Calculated properties

DFT-HSE06 run on AlSc3O (No. 194) finished: calculated bandgap = 0.00 eV
DFT-PBEsol run on V2Pd (P4/nmm) finished: room-temperature resistivity = 21.9 μΩ cm
DFT-PBEsol run on ZrPt8 (I4/mmm) finished: average volume per atom = 15.4 Å^3/atom
DFT-r2SCAN run on WLu5YO12 (No. 1) finished: highest zone-center phonon frequency of the computed cell = 804.8 cm^-1, ΔE_mix vs. R-3 Y6WO12 and R-3 Lu6WO12 = 0.909 meV per atom
r²SCAN+D3(BJ) run on ZnLaPO (No. 166) finished: hole effective mass (harmonic mean over directions) = 0.423 mₑ
MN15-L run on AlGa2ScN4 (No. 115), (110) plane strained biaxially by -1% finished: calculated lowest direct bandgap = 3.041 eV
WC run on TaFeSr2O6 (No. 225) (remark: not the ground state) finished: total magnetic moment per atom = 0.48 μ_B/atom
DFT (LDA) run on Cd4RbP2As (No. 166), (0001) plane strained biaxially by +1% finished: elastic strain energy = 1.482 meV per atom, half-trace of the in-plane stress tensor (compression negative) = 1.075 GPa